Computed values

CuNaPO₄ (P2₁/c) by r2SCAN+U => mean Bader basin volume (Na) 7.8 Å³, mean Bader basin volume (Cu) 10.1 Å³, mean Bader basin volume (P) 2.8 Å³, mean Bader basin volume (O) 14.0 Å³
AmFrSe₄ (P4/nbm) by r2SCAN+rVV10 => mean Bader basin volume (Fr) 42.9 Å³, mean Bader basin volume (Am) 20.7 Å³, mean Bader basin volume (Se) 29.6 Å³
FeTiSi (P6̄2m) by DFT (r2SCAN) => mean Bader basin volume (Ti) 9.7 Å³, mean Bader basin volume (Fe) 13.3 Å³, mean Bader basin volume (Si) 16.5 Å³
CuWO4 (P-1) by r2SCAN+U => mean Bader basin volume (Cu) 11.4 Å³, mean Bader basin volume (W) 9.2 Å³, mean Bader basin volume (O) 15.1 Å³
In₃Ag₄Ca₂ (Cmce) by DFT (r2SCAN) => mean Bader basin volume (Ca) 15.4 Å³, mean Bader basin volume (Ag) 24.9 Å³, mean Bader basin volume (In) 25.4 Å³
In₄BaTe₇ (Pmn2₁) by r2SCAN+rVV10 => mean Bader basin volume (Ba) 34.3 Å³, mean Bader basin volume (In) 23.6 Å³, mean Bader basin volume (Te) 45.3 Å³
GaRu₂Ca₂ (Immm) by DFT (r2SCAN) => mean Bader basin volume (Ca) 14.3 Å³, mean Bader basin volume (Ru) 26.8 Å³, mean Bader basin volume (Ga) 21.3 Å³
Sr2Pb2HoCu3O8 (P21/c) by r2SCAN+U => mean Bader basin volume (Sr) 16.6 Å³, mean Bader basin volume (Pb) 22.4 Å³, mean Bader basin volume (Ho) 12.3 Å³, mean Bader basin volume (Cu) 11.4 Å³, mean Bader basin volume (O) 13.1 Å³
spinel MnYb₂Se₄ by r2SCAN+rVV10 => mean Bader basin volume (Yb) 15.2 Å³, mean Bader basin volume (Mn) 15.4 Å³, mean Bader basin volume (Se) 34.8 Å³
Np₄CaO₁₂ (C2/m) by r2SCAN+U => mean Bader basin volume (Ca) 11.7 Å³, mean Bader basin volume (Np) 15.3 Å³, mean Bader basin volume (O) 16.2 Å³
W₄Ta (I4/m) by DFT (r2SCAN) => mean Bader basin volume (Ta) 14.1 Å³, mean Bader basin volume (W) 16.8 Å³
InSr₄P (P4/mmm) by DFT (r2SCAN) => mean Bader basin volume (Sr) 25.3 Å³, mean Bader basin volume (In) 75.5 Å³, mean Bader basin volume (P) 52.8 Å³